crystal	space group	case	theory	calculated band gap [eV]
CsNdS2	R-3m, No. 166	-	HLE17	0.88
NaYTl2Cl6(11-20) slab	R-3, No. 148	15.0 Å film	r²SCAN	4.05
NbIr8(110) slab	I4/mmm, No. 139	11.6 Å film	HISS	0.00
NbMo2	I4/mmm, No. 139	-	HSE06	0.00